Crystal, Space group, Method, Spectral reflectance R(λ) at 450 nm [%], Spectral reflectance R(λ) at 550 nm [%], Spectral reflectance R(λ) at 633 nm [%], Spectral reflectance R(λ) at 650 nm [%]
Al2ScY, P4/mmm, r²SCAN, 57, 61, 61, 62
Hg2TeI, Ima2, r2SCAN+rVV10, 35, 32, 32, 32
RuTi2Ge2, P4/mbm, r²SCAN, 50, 51, 49, 48
BaIn2Ge2, I4/mmm, r²SCAN, 52, 52, 52, 51
ZnY2Te, R-3m, r2SCAN+rVV10, 33, 30, 43, 44
AuPd5As2, Immm, r²SCAN, 46, 56, 63, 63
In3Ni2Ba, Cmcm, r²SCAN, 51, 48, 50, 50
IrCoMnV, Pmmm, r²SCAN, 57, 59, 55, 55
Ti3InSe6, R-3, r2SCAN+rVV10, 26, 26, 34, 37
Mg3Ag3Sn, P63/m, r²SCAN, 75, 76, 75, 75
In8Ba, I4/mmm, r²SCAN, 81, 80, 80, 80
Ba2MgAg3, Fmmm, r²SCAN, 60, 67, 64, 65
Ta5RuRh4, P4/mmm, r²SCAN, 56, 56, 53, 52
TaZrHf2N4, P2/m, r²SCAN, 79, 87, 89, 90
Pt2Si, P-62m, r²SCAN, 55, 59, 55, 54
Ga2Sc4S, C2/m, r²SCAN, 40, 49, 48, 47